DFT results

r²SCAN+rVV10 predicts that a free-standing (101) film of 6 cation layers cut from tetragonal (P42/nmc) ZrO2 (indexed on a 3.6 × 3.6 × 5.2 Å cell, 1×2 cell, bare, doped with 2 La for Zr and 1 O vacancy per 91 Å² cell, dopants in the middle layers) (remark: not checked against measurements; the doped film is only metastable) has an energy of solution of lanthanum from hexagonal La2O3, forming monoclinic ZrO2 of 0.381 eV per La and a doping-induced change in vacuum-level offset (absolute value) of 0.11 eV.